Computed values

Task: estimate the r²SCAN result for substitutional fluorine on the phosphorus site in zinc-blende AlP (q = +2, with off-site relaxation of the fluorine atom).
Answer: smallest eigenvalue of the on-site force-constant matrix of F 3.0 eV/Å², F self-force constant in the principal direction of intermediate stiffness 3.9 eV/Å² and largest eigenvalue of the on-site force-constant matrix of F 6.9 eV/Å²

Task: estimate the HSE06 result for substitutional fluorine on the oxygen site in GaInZnO4 (R3m) (ordered structural model, O site with 1 Ga and 3 Zn nearest neighbors, q = +1) (remark: its small supercell probably lowers the symmetry).
Answer: smallest eigenvalue of the on-site force-constant matrix of F 3.4 eV/Å², F self-force constant in the principal direction of intermediate stiffness 6.0 eV/Å² and largest eigenvalue of the on-site force-constant matrix of F 6.0 eV/Å²

Task: estimate the r²SCAN result for substitutional fluorine on the carbon site in zinc-blende SiC (q = +1, with off-site relaxation of the fluorine atom) (remark: its structure depends on the supercell's size).
Answer: smallest eigenvalue of the on-site force-constant matrix of F 4.5 eV/Å², F self-force constant in the principal direction of intermediate stiffness 7.5 eV/Å² and largest eigenvalue of the on-site force-constant matrix of F 10.9 eV/Å²

Task: estimate the r²SCAN result for a substitutional fluorine atom in C (Fd-3m) (q = +2, 1 unpaired spin).
Answer: smallest eigenvalue of the on-site force-constant matrix of F 8.5 eV/Å², F self-force constant in the principal direction of intermediate stiffness 9.0 eV/Å² and largest eigenvalue of the on-site force-constant matrix of F 11.4 eV/Å²

Q: What does r²SCAN give for substitutional fluorine on the oxygen site in monoclinic HfO2 (+1 charged defect at the triply coordinated oxygen position)?
A: The smallest eigenvalue of the on-site force-constant matrix of F is 3.2 eV/Å², the F self-force constant in the principal direction of intermediate stiffness is 8.9 eV/Å² and the largest eigenvalue of the on-site force-constant matrix of F is 15.8 eV/Å².

Task: estimate the GGA-PBEsol result for substitutional fluorine on the phosphorus site in cubic BP (q = +1, S = 1/2, F displaced from the lattice site) (remark: from a small supercell, whose images affect the defect strongly).
Answer: smallest eigenvalue of the on-site force-constant matrix of F 2.9 eV/Å², F self-force constant in the principal direction of intermediate stiffness 2.9 eV/Å² and largest eigenvalue of the on-site force-constant matrix of F 16.5 eV/Å²

Q: What does r²SCAN give for F on Si's site in diamond cubic Si (Fd-3m) (neutral, 1 unpaired electron, F relaxed off the site, like an interstitial beside a vacancy) (remark: rough, as its spin state depends on the k-points; rough, as an atom is too loosely held to be harmonic)?
A: The smallest eigenvalue of the on-site force-constant matrix of F is 1.2 eV/Å², the F self-force constant in the principal direction of intermediate stiffness is 1.7 eV/Å² and the largest eigenvalue of the on-site force-constant matrix of F is 24.8 eV/Å².

Q: What does HSE06 give for substitutional fluorine on the nitrogen site in zinc-blende BN (q = +1, 1 unpaired spin) (remark: from a small supercell, whose images affect the defect strongly; rough, as an atom is too loosely held to be harmonic; rough, as its distortion may be an artifact of one k-point)?
A: The smallest eigenvalue of the on-site force-constant matrix of F is 4.6 eV/Å², the F self-force constant in the principal direction of intermediate stiffness is 4.9 eV/Å² and the largest eigenvalue of the on-site force-constant matrix of F is 6.9 eV/Å².